bare InP(110) following bromine adsorption, 5.4 × 10¹⁴ cm⁻² Br added, 1.47 nm² cell by r2SCAN+rVV10 (remark: a rebuilt layer, which a real surface needn't reach; from a provisional projection) -> mean ICOHP of the intact back bonds to P before the modification (lifted surface In bonded to 2 Br of the added atoms) -5.07 eV, mean ICOHP of the intact back bonds to P after the modification (lifted surface In bonded to 2 Br of the added atoms) -3.33 eV